First-principles data

1. third transition state in the aqueous cleavage of the Ti-O bond of Ti(OSiH3)2(OH)-OSiH3 (a cluster model of a silicate of Ti) by F⁻, 3 further explicit waters, etchant at 1 mol/L, a path on which the metal first binds the new group; at this point: Ti-O breaks: ωB97M-V/SMD//B3LYP-D4 (remark: the vibrations don't confirm a saddle) IAO charge on the central Ti atom 1.46 e, IAO atomic charge on the departing O atom -0.91 e